InGa<sub>3</sub>Al<sub>2</sub>N<sub>6</sub> (Pmm2) by r2SCAN => hole effective mass (harmonic mean over directions) 0.658 mₑ